We ran DFT (r2SCAN) on OsPaZr [I4mm] and found that its shear modulus is 32 GPa and its elastic modulus is 89 GPa.

When TaN [P-6m2] is calculated with DFT (PBEsol), the shear modulus is 249 GPa and the elastic modulus is 609 GPa. Measurements on TaN (hexagonal) find a Young's modulus of 590 GPa.

When H$_2$MgNSc [P3m1] is calculated with DFT (r2SCAN), the shear modulus is 77 GPa and the elastic modulus is 189 GPa.

We ran DFT (r2SCAN) on NdMn2GeSi [I4mm] and found that its shear modulus is 62 GPa and its elastic modulus is 150 GPa.